An O atom (neighbours Ga at 1.76 Å (which has 3 O), In at 2.08 Å (5 O), Zn at 2.11 Å (4 O); 3.23 Å from the defect) at an O vacancy (charge +2; the missing O was bonded to 2 Ga and 2 Zn; nearest metals Zn at 2.4 Å, Ga at 2.4 Å, Zn at 2.5 Å, Ga at 3.0 Å and Zn at 3.1 Å) in amorphous indium gallium zinc oxide with an atomic ratio of In:Ga:Zn = 1:3:6 was studied in HSE06 ΔSCF on r²SCAN geometries (remark: not checked against measurements; a learned potential made the glass; without the cell's charged background, about 0.2 eV higher per unit of positive charge), where its O 1s core-level binding energy shift relative to the O average in the defect-free film equals 0.40 eV. Within LAK ΔSCF on r²SCAN geometries, an O atom (of a hydroxyl; neighbours In at 2.12 Å (which has 6 O), In at 2.31 Å (6 O); H at 0.988 Å; 0.99 Å from the defect) at interstitial H (charge -1; as a hydroxyl; nearest metals In at 2.6 Å, In at 2.6 Å, In at 2.8 Å, In at 2.9 Å and In at 3.0 Å) in non-crystalline In₂O₃ (remark: a learned potential made the glass; it may ionize in a larger cell; metals trap two of the electrons, and in HSE06 such forms are almost never as stable as charge +1; includes a lasting rearrangement of the glass; without the cell's charged background, about 0.2 eV higher per unit of positive charge) is found to have an O 1s core-level binding energy shift relative to the O average in the defect-free film of 1.07 eV. Within LAK ΔSCF on r²SCAN geometries, an O atom (neighbours Ga at 1.83 Å (which has 4 O), Zn at 2.03 Å (4 O), Zn at 2.03 Å (4 O), Zn at 2.22 Å (3 O); 2.85 Å from the defect) at interstitial H (charge -1; as H on metal; nearest metals Zn at 1.6 Å, Zn at 2.6 Å, Ga at 2.7 Å, Zn at 3.1 Å and In at 3.1 Å) in amorphous InGaZnO4 of low density (5.24 g/cm³) (remark: not checked against measurements; a learned potential made the glass; usually not the lowest form at this charge; without the cell's charged background, about 0.2 eV higher per unit of positive charge) is found to have an O 1s core-level binding energy shift relative to the O average in the defect-free film of 0.18 eV. Within PBEsol ΔSCF on r²SCAN geometries, Al on Si's site in HfSiO4 (I41/amd) (charge -1, atom: O with 1 Al at 1.72 Å and 2 Hf at 2.03 to 2.18 Å, 1.7 Å from the defect) (remark: such values missed their lab check) is found to have an O 1s core-level shift (CLS) referenced to the ideal bulk crystal of -1.18 eV. An O atom (neighbours Ga at 1.82 Å (which has 4 O), Zn at 1.99 Å (4 O), In at 2.09 Å (5 O); 2.85 Å from the defect) at an O vacancy (charge +2; the missing O was bonded to 2 In and 1 Ga; nearest metals In at 2.2 Å, Ga at 2.9 Å, Zn at 3.2 Å, In at 3.4 Å and Ga at 3.8 Å) in amorphous indium gallium zinc oxide with an atomic ratio of In:Ga:Zn = 2:1:1 was studied in r²SCAN ΔSCF (remark: not checked against measurements; a learned potential made the glass; without the cell's charged background, about 0.2 eV higher per unit of positive charge), where its O 1s core-level binding energy shift relative to the O average in the defect-free film equals 0.27 eV. An O atom (bonded to 2 Al at 1.73 to 1.76 Å with an angle of 115°; 3.3 Å from the defect's centre; 4.7 Å into the amorphous Al2O3 from the interface) at an O vacancy (charge 0; 5.2 Å into the amorphous Al2O3 from the interface) in a stack of amorphous Al₂O₃ with an amorphous ZrO₂ overlayer was studied in PBEsol ΔSCF on HSE06 geometries (remark: atoms' shifts narrowly missed their lab check; one small model of the interface; includes this model's interface dipole), where its O 1s binding energy shift relative to the average inside the defect-free amorphous ZrO₂ equals 0.28 eV, its O 1s initial-state shift with respect to the average binding energy in the interior of the amorphous ZrO₂ without the defect equals -0.65 eV and its O 1s CLS, screening part (ref. mean line inside defect-free a-ZrO₂) equals 0.93 eV. Within PBEsol ΔSCF on r²SCAN+rVV10 geometries, an O atom (in C4H10OSi; bonded to C and Si; accepting an H bond from O) of the adsorbed product of the step O-H* + O-Si(nPr)(OMe)2* → (O)2Si(nPr)(OMe)* + MeOH (earlier: Si(nPr)(OMe)3 binds at O-H and loses OMe as MeOH) on amorphous SiO2 with 4.1 OH per nm² (coverage 0.69 per nm²) (remark: not checked against measurements; one small patch, and a learned potential made the glass; the surface is metastable, as it has a lower form; the product may have lower forms) is found to have a core-level O 1s binding-energy shift (relative to O bonded to C and Si in gaseous Si(nPr)(OMe)3) of 0.59 eV. Within PBEsol ΔSCF on r²SCAN geometries, the Zr_Hf-Oᵢ associate in baddeleyite-type HfO₂ (charge 0, on the O site with 3 Hf at 2.04 to 2.14 Å, atom: O with 1 O at 1.49 Å, 1 Zr at 2.19 Å and 2 Hf at 2.27 to 2.43 Å, part of the defect) (remark: such values missed their lab check) is found to have an O 1s core-level binding energy shift relative to the average over O sites in the perfect crystal of 2.10 eV. Within r²SCAN ΔSCF, B_Mg in periclase (MgO) (charge -1, atom: O with 5 Mg at 1.96 to 2.05 Å, 3.0 Å from the defect) (remark: such values missed their lab check) is found to have an O 1s core-level shift (CLS) referenced to the ideal bulk crystal of -1.35 eV, an initial-state component of the oxygen 1s XPS chemical shift, referenced to the defect-free host of -1.37 eV and a final-state contribution to the O 1s core-level shift relative to the perfect crystal of 0.02 eV. An O atom (bonded to H and C, and to Si of the surface) of intact adsorbed iPrOH on pristine (010) facet of Pnma NiSi (smallest lattice constant b) (surface coverage 0.89 nm⁻²) was studied in r²SCAN ΔSCF on r²SCAN+rVV10 geometries (remark: not checked against measurements; the thin slab distorts; the surface is metastable, as it has a lower form), where its core-level O 1s binding-energy shift (relative to O bonded to H and C in gaseous iPrOH, after adding the adsorbate-free surface's work function) equals 0.05 eV, its initial-state part of the O 1s shift (relative to O bonded to H and C in gaseous iPrOH, after adding the adsorbate-free surface's work function) equals 3.42 eV and its final-state (screening) part of the O 1s shift (relative to O bonded to H and C in gaseous iPrOH, after adding the adsorbate-free surface's work function) equals -3.37 eV. Within HSE06 ΔSCF on r²SCAN geometries, a vacancy of O next to interstitial H in β-Ga2O3 (C2/m) (charge +1, on the O site with 3 Ga at 1.84 to 1.94 Å, atom: O with 4 Ga at 1.92 to 2.08 Å, 2.5 Å from the defect) (remark: such values missed their lab check; the H fills the vacancy) is found to have an O 1s core-level shift relative to the same site in the perfect crystal of 0.73 eV and an O 1s core-level binding energy shift relative to the average over O sites in the perfect crystal of 0.83 eV. Within PBEsol ΔSCF on HSE06 geometries, an O atom (bonded to 1 Si at 1.60 Å and 1 Ga at 1.82 Å with an angle of 142°; 1.5 Å into the amorphous SiO2 from the interface) in a stack of amorphous SiO₂ on (2̄01) β-Ga₂O₃ (remark: atoms' shifts narrowly missed their lab check; one small model of the interface; includes this model's interface dipole) is found to have an O 1s binding energy shift with respect to the average peak position within the β-Ga₂O₃ of -0.04 eV, an initial-state part of the O 1s shift (relative to the mean line inside the β-Ga2O3) of -0.89 eV and a final-state (screening) part of the O 1s shift (relative to the mean line inside the β-Ga2O3) of 0.85 eV. An O atom (bonded to 2 Si at 1.61 to 1.64 Å with an angle of 152°; 2.0 Å from the defect's centre; 5.5 Å into the amorphous SiO2 from the interface) at a Si dangling bond (backed by three O) with added F (charge 0; 5.6 Å into the amorphous SiO2 from the interface) in a stack of SiO₂/Si(001) system with nitrogen incorporation was studied in PBEsol ΔSCF on HSE06 geometries (remark: atoms' shifts narrowly missed their lab check; one small model of the interface), where its O 1s binding energy shift relative to the average inside the defect-free amorphous SiO₂ equals 0.29 eV, its O 1s initial-state shift with respect to the average binding energy in the interior of the amorphous SiO₂ without the defect equals 0.24 eV and its O 1s CLS, screening part (ref. mean line inside defect-free a-SiO₂) equals 0.05 eV. An O atom (neighbours Ga at 1.81 Å (which has 4 O), Ga at 1.85 Å (4 O), Zn at 1.99 Å (5 O)) in amorphous indium gallium zinc oxide with an atomic ratio of In:Ga:Zn = 1:4:1 (undefected host, quenched structure no. 1) was studied in HSE06 ΔSCF on r²SCAN geometries (remark: not checked against measurements; a learned potential made the glass), where its O 1s core-level binding energy shift relative to the O average in the defect-free film equals 0.51 eV. An O atom (bonded to 1 Hf at 1.94 Å, 1 Ti at 2.00 Å and 1 Y at 2.10 Å; bonded to the added Y; 1.9 Å into the monoclinic HfO2(010) from the electrode's outer plane) at Y on Hf's site (2.8 Å into the monoclinic HfO2(010) from the electrode's outer plane) in a stack of metal-insulator-metal stack of monoclinic (010) HfO₂ with (001) TiN electrodes was studied in r²SCAN ΔSCF (remark: atoms' shifts narrowly missed their lab check; one small model of the interface; the stack has a lower, rebuilt form; the shift's zero is unsure by a few tenths of an eV), where its O 1s core-level shift relative to the mean binding energy 3 to 5.5 Å from the metal in defect-free monoclinic HfO₂(010) equals -0.90 eV. An O atom (of a hydroxyl; neighbours Zn at 1.93 Å (which has 4 O), Zn at 2.00 Å (4 O); H at 0.973 Å; 0.97 Å from the defect) at interstitial H (charge -1; as a hydroxyl; nearest metals Zn at 2.5 Å, Zn at 2.7 Å, Zn at 2.8 Å, Ga at 2.9 Å and Ga at 3.0 Å) in amorphous Ga-Zn-O with Ga:Zn = 1:2 was studied in HSE06 ΔSCF on r²SCAN geometries (remark: a learned potential made the glass; it may ionize in a larger cell; metals trap two of the electrons, and in HSE06 such forms are almost never as stable as charge +1; without the cell's charged background, about 0.2 eV higher per unit of positive charge), where its O 1s core-level binding energy shift relative to the O average in the defect-free film equals 0.45 eV. Within HSE06 ΔSCF, an O atom (bonded to 1 Al at 1.71 Å and 2 Zn at 1.90 to 1.93 Å; 4.3 Å from the defect's centre; 0.1 Å into the amorphous Al2O3 from the interface) at an O vacancy with 2 N in place of 2 O beside it (charge 0; 1.3 Å into the amorphous Al2O3 from the interface) in a stack of amorphous Al2O3 on amorphous InGaZn4O7 (remark: atoms' shifts narrowly missed their lab check; one small model of the interface; includes a wider rearrangement of the stack; atoms move off their sites) is found to have a XPS binding-energy shift of O 1s from the same atom's defect-free value of 0.03 eV. The B_Si-O_N associate in beta-Si₃N₄ (charge 0, on the N site with 3 Si at 1.73 Å, atom: O with 2 Si at 1.65 Å, part of the defect) was studied in r²SCAN ΔSCF (remark: such values missed their lab check), where its O 1s BE shift referenced to the oxygen-on-nitrogen defect with charge +1 equals -2.38 eV, its initial-state O 1s binding-energy shift with respect to the O_N defect with charge +1 equals -2.66 eV and its final-state screening term in ΔEB(O 1s) relative to O_N(q = +1) equals 0.28 eV. Within r²SCAN ΔSCF on HSE06 geometries, an O atom (bonded to 2 Si at 1.60 to 1.70 Å with an angle of 152°; 2.3 Å from the defect's centre; 1.0 Å into the amorphous SiO2 from the Si/SiO2 interface at the channel's upper face) at interstitial H (charge -1; 0.9 Å into the amorphous SiO2 from the Si/SiO2 interface at the channel's upper face) in a stack of HfO₂/SiO₂ gate stack on Si(001) (remark: atoms' shifts narrowly missed their lab check; one small model of the interface) is found to have an O 1s BE shift vs. the mean BE inside defect-free a-SiO₂ on the channel's top surface of -1.70 eV. An O atom (in a molecule with no bond to the surface; bonded to H and C; donating an H bond to O) of intact adsorbed acetic acid on dimerized Si(100) (2×1) fully covered by OH/H pairs, one per dimer, with the OH groups in line along one side of the row (surface coverage 0.85 nm⁻²) was studied in PBEsol ΔSCF on r²SCAN+rVV10 geometries (remark: not checked against measurements; at best metastable, as a reacted form is lower), where its XPS chemical shift of O 1s vs. O bonded to H and C in the free AcOH molecule equals -2.10 eV. An O atom (neighbours Ga at 1.85 Å (which has 4 O), In at 2.15 Å (6 O), In at 2.18 Å (6 O); 3.21 Å from the defect) at an O vacancy (charge 0; the missing O was bonded to 2 In and 1 Ga; nearest metals Ga at 1.6 Å, In at 1.9 Å, In at 2.6 Å, In at 3.5 Å and In at 3.7 Å) in amorphous indium gallium zinc oxide with an atomic ratio of In:Ga:Zn = 3:1:1 was studied in LAK ΔSCF on r²SCAN geometries (remark: not checked against measurements; a learned potential made the glass; it may ionize in a larger cell), where its O 1s core-level binding energy shift relative to the O average in the defect-free film equals 0.52 eV. Bi on Al's site in α-Al2O3 (R-3c) (charge 0, atom: O with 4 Al at 1.87 to 2.05 Å, 3.1 Å from the defect) was studied in r²SCAN ΔSCF (remark: such values missed their lab check), where its O 1s core-level shift (CLS) referenced to the ideal bulk crystal equals 0.02 eV, its initial-state component of the oxygen 1s XPS chemical shift, referenced to the defect-free host equals 0.21 eV and its final-state contribution to the O 1s core-level shift relative to the perfect crystal equals -0.19 eV.